First-principles data

GGA-PBEsol run on Mo3W4(110) (space group #139), 8.9 Å thick film finished: E_surf = 3.41 J m⁻²